crystal, space group, functional, net spin moment [μ_B/atom]
Ce3ThO8, No. 65, r2SCAN, 0.0